First-principles data

Crystal	Space group	Functional	Result
copper manganese tantalum selenide (Cu6MnTaSe8)	F-43m	DFT-r2SCAN	Cu root mean square displacement (1D RMSD) at 0 K 0.051 Å; Mn root mean square displacement (1D RMSD) at 0 K 0.044 Å; Ta root mean square displacement (1D RMSD) at 0 K 0.031 Å; Se root mean square displacement (1D RMSD) at 0 K 0.043 Å
SrPdAsO6	P312	DFT-r2SCAN	Sr root mean square displacement (1D RMSD) at 0 K 0.042 Å; Pd root mean square displacement (1D RMSD) at 0 K 0.031 Å; As root mean square displacement (1D RMSD) at 0 K 0.036 Å; O root mean square displacement (1D RMSD) at 0 K 0.056 Å
BaInAlTe4	P4/nbm	r2SCAN+rVV10	Ba root mean square displacement (1D RMSD) at 0 K 0.045 Å; In root mean square displacement (1D RMSD) at 0 K 0.044 Å; Al root mean square displacement (1D RMSD) at 0 K 0.056 Å; Te root mean square displacement (1D RMSD) at 0 K 0.043 Å
barium mercury sulfide (Ba2HgS3)	Pnma	r2SCAN+rVV10	Ba root mean square displacement (1D RMSD) at 0 K 0.040 Å; Hg root mean square displacement (1D RMSD) at 0 K 0.039 Å; S root mean square displacement (1D RMSD) at 0 K 0.056 Å
yttrium telluride (Y2Te3)	C2/m	r2SCAN+rVV10	Y root mean square displacement (1D RMSD) at 0 K 0.042 Å; Te root mean square displacement (1D RMSD) at 0 K 0.040 Å
calcium zinc tungsten nitride (CaZn2WN4)	Pmn2_1	DFT-r2SCAN	Ca root mean square displacement (1D RMSD) at 0 K 0.050 Å; Zn root mean square displacement (1D RMSD) at 0 K 0.042 Å; W root mean square displacement (1D RMSD) at 0 K 0.027 Å; N root mean square displacement (1D RMSD) at 0 K 0.055 Å
yttrium carbide (Y4C3)	I-43d	DFT-r2SCAN	Y root mean square displacement (1D RMSD) at 0 K 0.038 Å; C root mean square displacement (1D RMSD) at 0 K 0.068 Å
rubidium potassium sulfide (RbKS)	Pnma	r2SCAN+rVV10	Rb root mean square displacement (1D RMSD) at 0 K 0.058 Å; K root mean square displacement (1D RMSD) at 0 K 0.064 Å; S root mean square displacement (1D RMSD) at 0 K 0.064 Å
strontium calcium magnesium arsenide (SrCaMgAs2)	Cmc2_1	r2SCAN+rVV10	Sr root mean square displacement (1D RMSD) at 0 K 0.047 Å; Ca root mean square displacement (1D RMSD) at 0 K 0.052 Å; Mg root mean square displacement (1D RMSD) at 0 K 0.057 Å; As root mean square displacement (1D RMSD) at 0 K 0.044 Å
cesium potassium manganese fluoride (Cs2KMnF6)	I4/mmm	r2SCAN+U	Cs root mean square displacement (1D RMSD) at 0 K 0.047 Å; K root mean square displacement (1D RMSD) at 0 K 0.055 Å; Mn root mean square displacement (1D RMSD) at 0 K 0.042 Å; F root mean square displacement (1D RMSD) at 0 K 0.074 Å
Sr2Bi2O5	P21/c	DFT-r2SCAN	Sr root mean square displacement (1D RMSD) at 0 K 0.043 Å; Bi root mean square displacement (1D RMSD) at 0 K 0.032 Å; O root mean square displacement (1D RMSD) at 0 K 0.065 Å
LaTmO3	Pnma	DFT-r2SCAN	La root mean square displacement (1D RMSD) at 0 K 0.034 Å; Tm root mean square displacement (1D RMSD) at 0 K 0.029 Å; O root mean square displacement (1D RMSD) at 0 K 0.061 Å
calcium manganese phosphide (CaMn2P2)	P-3m1	DFT-r2SCAN	Ca root mean square displacement (1D RMSD) at 0 K 0.050 Å; Mn root mean square displacement (1D RMSD) at 0 K 0.045 Å; P root mean square displacement (1D RMSD) at 0 K 0.049 Å
orthorhombic perovskite NdRhO3	-	DFT-r2SCAN	Nd root mean square displacement (1D RMSD) at 0 K 0.032 Å; Rh root mean square displacement (1D RMSD) at 0 K 0.030 Å; O root mean square displacement (1D RMSD) at 0 K 0.054 Å
Cs2NiO2	I4/mmm	r2SCAN+U+rVV10	Cs root mean square displacement (1D RMSD) at 0 K 0.048 Å; Ni root mean square displacement (1D RMSD) at 0 K 0.053 Å; O root mean square displacement (1D RMSD) at 0 K 0.077 Å
YCuMgSe3	P21/m	DFT-r2SCAN	Y root mean square displacement (1D RMSD) at 0 K 0.042 Å; Cu root mean square displacement (1D RMSD) at 0 K 0.051 Å; Mg root mean square displacement (1D RMSD) at 0 K 0.062 Å; Se root mean square displacement (1D RMSD) at 0 K 0.043 Å
CaFe2PN	Cmcm	DFT-r2SCAN	Ca root mean square displacement (1D RMSD) at 0 K 0.045 Å; Fe root mean square displacement (1D RMSD) at 0 K 0.040 Å; P root mean square displacement (1D RMSD) at 0 K 0.045 Å; N root mean square displacement (1D RMSD) at 0 K 0.054 Å
intermetallic MgZrPt2Bi2	I-42d	DFT-r2SCAN	Mg root mean square displacement (1D RMSD) at 0 K 0.061 Å; Zr root mean square displacement (1D RMSD) at 0 K 0.035 Å; Pt root mean square displacement (1D RMSD) at 0 K 0.031 Å; Bi root mean square displacement (1D RMSD) at 0 K 0.030 Å
mercury tungsten oxide (HgWO4)	C2/c	DFT-r2SCAN	Hg root mean square displacement (1D RMSD) at 0 K 0.035 Å; W root mean square displacement (1D RMSD) at 0 K 0.030 Å; O root mean square displacement (1D RMSD) at 0 K 0.060 Å
Hg2SnSe4	I-4	r2SCAN+rVV10	Hg root mean square displacement (1D RMSD) at 0 K 0.046 Å; Sn root mean square displacement (1D RMSD) at 0 K 0.040 Å; Se root mean square displacement (1D RMSD) at 0 K 0.046 Å
Ag2SeO4	Fddd	DFT-r2SCAN	Ag root mean square displacement (1D RMSD) at 0 K 0.052 Å; Se root mean square displacement (1D RMSD) at 0 K 0.043 Å; O root mean square displacement (1D RMSD) at 0 K 0.074 Å
cobalt platinum oxide (CoPt3O6)	Cmmm	r2SCAN+U	Co root mean square displacement (1D RMSD) at 0 K 0.044 Å; Pt root mean square displacement (1D RMSD) at 0 K 0.024 Å; O root mean square displacement (1D RMSD) at 0 K 0.048 Å
Cu2InBS4	I-4	DFT-r2SCAN	Cu root mean square displacement (1D RMSD) at 0 K 0.052 Å; In root mean square displacement (1D RMSD) at 0 K 0.040 Å; B root mean square displacement (1D RMSD) at 0 K 0.059 Å; S root mean square displacement (1D RMSD) at 0 K 0.048 Å
Ba3NiON2	P4/mmm	DFT-r2SCAN	Ba root mean square displacement (1D RMSD) at 0 K 0.039 Å; Ni root mean square displacement (1D RMSD) at 0 K 0.045 Å; O root mean square displacement (1D RMSD) at 0 K 0.076 Å; N root mean square displacement (1D RMSD) at 0 K 0.067 Å